At the r²SCAN level, the Rh interstitial in monoclinic hafnium oxide (total magnetic moment 0 μB for q = +1 and 1 μB for q = 0) (remark: one charge is never the lowest (negative U); the host also self-traps holes; from an extrapolated curve; such barriers missed their lab check, and real ones can be far lower) shows a Marcus-theory energy barrier to hole capture, initial charge 0 of 0.80 eV. At the HSE level, substitutional Mg in silicon (total magnetic moment 2 μB for q = 0 and 1 μB for q = -1) (remark: the spin is unsure; the carrier changes its orbital on the way; such barriers missed their lab check, and real ones can be far lower) shows a Marcus-theory energy barrier to electron capture, initial charge 0 of 0.55 eV and a Marcus-theory energy barrier to hole capture, initial charge -1 of 0.20 eV.